Simulation summary

r2SCAN+U gives orthorhombic CaFeO3 an energy of antiparallel relative to parallel spins with identical cell and atomic positions of 17.2 meV per magnetic atom, a Δ(E_↑↓ − E_↑↑) per 1% increase in cell volume of 0.29 meV per magnetic atom, a volume expansion with ferromagnetically aligned spins relative to antiferromagnetically aligned spins of 0.05 %, a ratio of local moment magnitudes in the ferromagnetic state to those in the antiferromagnetic state of 1.01, an unsigned change in the stabilisation energy of parallel over antiparallel spins under +1% volumetric strain of 0.29 meV per magnetic atom and an abs(ΔV/V) required for degeneracy of the parallel and antiparallel spin configurations of 50.0 %.
r²SCAN gives the Sc-Co-Al compound Sc3Co2Al4 (P-6, no. 174) an energy of antiparallel relative to parallel spins with identical cell and atomic positions of -17.3 meV per magnetic atom, a Δ(E_↑↓ − E_↑↑) per 1% increase in cell volume of -0.72 meV per magnetic atom, a ratio of local moment magnitudes in the ferromagnetic state to those in the antiferromagnetic state of 0.87 and a volume expansion with ferromagnetically aligned spins relative to antiferromagnetically aligned spins of -0.15 %.
GGA-PBE predicts that Fe2RhSi (iron rhodium silicide) (F-43m, no. 216) has an energy of antiparallel relative to parallel spins with identical cell and atomic positions of 112.4 meV per magnetic atom, a Δ(E_↑↓ − E_↑↑) per 1% increase in cell volume of 1.36 meV per magnetic atom, a volume expansion with ferromagnetically aligned spins relative to antiferromagnetically aligned spins of 0.41 % and a ratio of local moment magnitudes in the ferromagnetic state to those in the antiferromagnetic state of 1.16.
r²SCAN gives antiperovskite Fe3RhN (Pm-3m) an energy of antiparallel relative to parallel spins with identical cell and atomic positions of 88.8 meV per magnetic atom, a Δ(E_↑↓ − E_↑↑) per 1% increase in cell volume of -2.45 meV per magnetic atom, a volume expansion with ferromagnetically aligned spins relative to antiferromagnetically aligned spins of -1.27 % and a ratio of local moment magnitudes in the ferromagnetic state to those in the antiferromagnetic state of 1.08.
r2SCAN+U predicts that zinc-blende CoO has an energy of antiparallel relative to parallel spins with identical cell and atomic positions of -94.1 meV per magnetic atom, a Δ(E_↑↓ − E_↑↑) per 1% increase in cell volume of 4.30 meV per magnetic atom, a volume expansion with ferromagnetically aligned spins relative to antiferromagnetically aligned spins of 1.87 % and a ratio of local moment magnitudes in the ferromagnetic state to those in the antiferromagnetic state of 1.03.
r2SCAN+U predicts that cubic perovskite AgNiF3 has an energy of antiparallel relative to parallel spins with identical cell and atomic positions of -81.2 meV per magnetic atom, a Δ(E_↑↓ − E_↑↑) per 1% increase in cell volume of 2.63 meV per magnetic atom, a volume expansion with ferromagnetically aligned spins relative to antiferromagnetically aligned spins of 0.65 %, a ratio of local moment magnitudes in the ferromagnetic state to those in the antiferromagnetic state of 1.02, a percentage loss of antiferromagnetic stabilisation energy (vs FM) under 1% tensile volumetric strain of 3.2 % and an E(FM) − E(AFM) with both orders on one fixed structure of 81 meV per magnetic atom.
r²SCAN predicts that NaOsF6 (sodium osmium fluoride) (Fm-3m, no. 225) has an energy of antiparallel relative to parallel spins with identical cell and atomic positions of -2.0 meV per magnetic atom, a Δ(E_↑↓ − E_↑↑) per 1% increase in cell volume of 0.12 meV per magnetic atom, a volume expansion with ferromagnetically aligned spins relative to antiferromagnetically aligned spins of 0.05 % and a ratio of local moment magnitudes in the ferromagnetic state to those in the antiferromagnetic state of 1.00.
r2SCAN+U predicts that RbFeF3 (rubidium iron fluoride) (Cmmm, no. 65) has an energy of antiparallel relative to parallel spins with identical cell and atomic positions of -37.7 meV per magnetic atom, a Δ(E_↑↓ − E_↑↑) per 1% increase in cell volume of 1.58 meV per magnetic atom, a volume expansion with ferromagnetically aligned spins relative to antiferromagnetically aligned spins of 0.45 %, a ratio of local moment magnitudes in the ferromagnetic state to those in the antiferromagnetic state of 1.01, a percentage loss of antiferromagnetic stabilisation energy (vs FM) under 1% tensile volumetric strain of 4.2 % and an E(FM) − E(AFM) with both orders on one fixed structure of 38 meV per magnetic atom.
r2SCAN+rVV10 predicts that CdI2-type VI2 has an energy of antiparallel relative to parallel spins with identical cell and atomic positions of -15.8 meV per magnetic atom, a Δ(E_↑↓ − E_↑↑) per 1% increase in cell volume of 1.30 meV per magnetic atom, a volume expansion with ferromagnetically aligned spins relative to antiferromagnetically aligned spins of 1.07 %, a ratio of local moment magnitudes in the ferromagnetic state to those in the antiferromagnetic state of 1.02, an unsigned change in the stabilisation energy of parallel over antiparallel spins under +1% volumetric strain of 1.30 meV per magnetic atom and an abs(ΔV/V) required for degeneracy of the parallel and antiparallel spin configurations of 5.8 %.
r2SCAN+U gives Ag2AlCrO4 (silver aluminum chromium oxide) (R-3m, no. 166) an energy of antiparallel relative to parallel spins with identical cell and atomic positions of -26.4 meV per magnetic atom, a Δ(E_↑↓ − E_↑↑) per 1% increase in cell volume of 4.36 meV per magnetic atom, a volume expansion with ferromagnetically aligned spins relative to antiferromagnetically aligned spins of 0.46 %, a ratio of local moment magnitudes in the ferromagnetic state to those in the antiferromagnetic state of 1.02, a percentage loss of antiferromagnetic stabilisation energy (vs FM) under 1% tensile volumetric strain of 16.5 % and an E(FM) − E(AFM) with both orders on one fixed structure of 26 meV per magnetic atom.
r2SCAN+U gives F1 O3 V2 (Amm2, no. 38) an energy of antiparallel relative to parallel spins with identical cell and atomic positions of 20.4 meV per magnetic atom, a Δ(E_↑↓ − E_↑↑) per 1% increase in cell volume of -0.43 meV per magnetic atom, a volume expansion with ferromagnetically aligned spins relative to antiferromagnetically aligned spins of -0.14 % and a ratio of local moment magnitudes in the ferromagnetic state to those in the antiferromagnetic state of 1.03.
r2SCAN+U predicts that Bi2FeCrO6 (R3) has an energy of antiparallel relative to parallel spins with identical cell and atomic positions of -33.1 meV per magnetic atom, a Δ(E_↑↓ − E_↑↑) per 1% increase in cell volume of 1.41 meV per magnetic atom, a volume expansion with ferromagnetically aligned spins relative to antiferromagnetically aligned spins of 0.30 %, a ratio of local moment magnitudes in the ferromagnetic state to those in the antiferromagnetic state of 1.02, an unsigned change in the stabilisation energy of parallel over antiparallel spins under +1% volumetric strain of 1.41 meV per magnetic atom and an abs(ΔV/V) required for degeneracy of the parallel and antiparallel spin configurations of 20.8 %.
r2SCAN+U gives tetragonal La2CoO4 (I4/mmm, no. 139) an energy of antiparallel relative to parallel spins with identical cell and atomic positions of -142.4 meV per magnetic atom, a Δ(E_↑↓ − E_↑↑) per 1% increase in cell volume of 3.83 meV per magnetic atom, a ratio of local moment magnitudes in the ferromagnetic state to those in the antiferromagnetic state of 1.02, a volume expansion with ferromagnetically aligned spins relative to antiferromagnetically aligned spins of 0.41 %, a percentage loss of antiferromagnetic stabilisation energy (vs FM) under 1% tensile volumetric strain of 2.7 % and an E(FM) − E(AFM) with both orders on one fixed structure of 142 meV per magnetic atom.
r2SCAN+U gives LiCrO2 (lithium chromium oxide) (Pmmn, no. 59) an energy of antiparallel relative to parallel spins with identical cell and atomic positions of -30.6 meV per magnetic atom, a Δ(E_↑↓ − E_↑↑) per 1% increase in cell volume of 2.94 meV per magnetic atom, a volume expansion with ferromagnetically aligned spins relative to antiferromagnetically aligned spins of 0.97 %, a ratio of local moment magnitudes in the ferromagnetic state to those in the antiferromagnetic state of 1.02, a percentage loss of antiferromagnetic stabilisation energy (vs FM) under 1% tensile volumetric strain of 9.6 % and an E(FM) − E(AFM) with both orders on one fixed structure of 31 meV per magnetic atom.
r²SCAN predicts that TlCrCl3 (C2/c) has an energy of antiparallel relative to parallel spins with identical cell and atomic positions of -47.6 meV per magnetic atom, a Δ(E_↑↓ − E_↑↑) per 1% increase in cell volume of 2.03 meV per magnetic atom, a volume expansion with ferromagnetically aligned spins relative to antiferromagnetically aligned spins of 1.33 %, a ratio of local moment magnitudes in the ferromagnetic state to those in the antiferromagnetic state of 1.01, a percentage loss of antiferromagnetic stabilisation energy (vs FM) under 1% tensile volumetric strain of 4.3 % and an E(FM) − E(AFM) with both orders on one fixed structure of 48 meV per magnetic atom.
r²SCAN gives TmMnCo2Si2 (thulium manganese cobalt silicide) (Pmn21, no. 31) (remark: 4f moments left out) an energy of antiparallel relative to parallel spins with identical cell and atomic positions of 19.0 meV per magnetic atom, a Δ(E_↑↓ − E_↑↑) per 1% increase in cell volume of -1.96 meV per magnetic atom, a volume expansion with ferromagnetically aligned spins relative to antiferromagnetically aligned spins of -0.54 % and a ratio of local moment magnitudes in the ferromagnetic state to those in the antiferromagnetic state of 1.00.
r2SCAN+U gives LiLa3Mn2O9 (P-3c1) an energy of antiparallel relative to parallel spins with identical cell and atomic positions of -17.1 meV per magnetic atom, a Δ(E_↑↓ − E_↑↑) per 1% increase in cell volume of 1.48 meV per magnetic atom, a volume expansion with ferromagnetically aligned spins relative to antiferromagnetically aligned spins of 0.18 % and a ratio of local moment magnitudes in the ferromagnetic state to those in the antiferromagnetic state of 1.01.
r2SCAN+rVV10 predicts that VOCl (Pmmn) has an energy of antiparallel relative to parallel spins with identical cell and atomic positions of -23.9 meV per magnetic atom, a Δ(E_↑↓ − E_↑↑) per 1% increase in cell volume of 0.65 meV per magnetic atom, a volume expansion with ferromagnetically aligned spins relative to antiferromagnetically aligned spins of 0.66 %, a ratio of local moment magnitudes in the ferromagnetic state to those in the antiferromagnetic state of 1.02, an unsigned change in the stabilisation energy of parallel over antiparallel spins under +1% volumetric strain of 0.65 meV per magnetic atom and an abs(ΔV/V) required for degeneracy of the parallel and antiparallel spin configurations of 29.4 %.
r2SCAN+U gives Cu2FeVO4 (copper iron vanadium oxide) (C2/m, no. 12) an energy of antiparallel relative to parallel spins with identical cell and atomic positions of -14.5 meV per magnetic atom, a Δ(E_↑↓ − E_↑↑) per 1% increase in cell volume of 1.69 meV per magnetic atom, a volume expansion with ferromagnetically aligned spins relative to antiferromagnetically aligned spins of 0.39 %, a ratio of local moment magnitudes in the ferromagnetic state to those in the antiferromagnetic state of 1.02, a percentage loss of antiferromagnetic stabilisation energy (vs FM) under 1% tensile volumetric strain of 11.7 % and an E(FM) − E(AFM) with both orders on one fixed structure of 14 meV per magnetic atom.
r2SCAN+rVV10 predicts that CuVSe2 (copper vanadium selenide) (I-42d, no. 122) has an energy of antiparallel relative to parallel spins with identical cell and atomic positions of 38.4 meV per magnetic atom, a Δ(E_↑↓ − E_↑↑) per 1% increase in cell volume of -0.60 meV per magnetic atom, a volume expansion with ferromagnetically aligned spins relative to antiferromagnetically aligned spins of -0.15 % and a ratio of local moment magnitudes in the ferromagnetic state to those in the antiferromagnetic state of 1.05.
r²SCAN predicts that K2CoMnS4 (C2) has an energy of antiparallel relative to parallel spins with identical cell and atomic positions of -347.8 meV per magnetic atom, a Δ(E_↑↓ − E_↑↑) per 1% increase in cell volume of 0.65 meV per magnetic atom and a ratio of local moment magnitudes in the ferromagnetic state to those in the antiferromagnetic state of 0.92.
r2SCAN+U predicts that O3-type NaCrO2 has an energy of antiparallel relative to parallel spins with identical cell and atomic positions of -25.1 meV per magnetic atom, a Δ(E_↑↓ − E_↑↑) per 1% increase in cell volume of 2.45 meV per magnetic atom, a volume expansion with ferromagnetically aligned spins relative to antiferromagnetically aligned spins of 0.70 %, a ratio of local moment magnitudes in the ferromagnetic state to those in the antiferromagnetic state of 1.01, an unsigned change in the stabilisation energy of parallel over antiparallel spins under +1% volumetric strain of 2.45 meV per magnetic atom and an abs(ΔV/V) required for degeneracy of the parallel and antiparallel spin configurations of 7.8 %.
r²SCAN gives LiAgCr2O4 (lithium silver chromium oxide) (P-3m1, no. 164) an energy of antiparallel relative to parallel spins with identical cell and atomic positions of -49.5 meV per magnetic atom, a Δ(E_↑↓ − E_↑↑) per 1% increase in cell volume of 4.80 meV per magnetic atom, a volume expansion with ferromagnetically aligned spins relative to antiferromagnetically aligned spins of 1.20 %, a ratio of local moment magnitudes in the ferromagnetic state to those in the antiferromagnetic state of 1.02, a percentage loss of antiferromagnetic stabilisation energy (vs FM) under 1% tensile volumetric strain of 9.7 % and an E(FM) − E(AFM) with both orders on one fixed structure of 50 meV per magnetic atom.
r2SCAN+U predicts that CoTa2O6 (cobalt tantalum oxide) (C2/c, no. 15) has an energy of antiparallel relative to parallel spins with identical cell and atomic positions of -0.1 meV per magnetic atom, a Δ(E_↑↓ − E_↑↑) per 1% increase in cell volume of 0.02 meV per magnetic atom, a volume expansion with ferromagnetically aligned spins relative to antiferromagnetically aligned spins of 0.00 % and a ratio of local moment magnitudes in the ferromagnetic state to those in the antiferromagnetic state of 1.00.